DFT results

Formula	Symmetry	System	Theory	Remark	E_f [eV]
Cu1 S8 Sc5	F4̄3m	neutral V_{Sc} (6-fold site), relative to the pure elements, supercell of 28 atoms	BEEF-vdW	doubtful: it includes the strain energy of another functional's geometry	7.70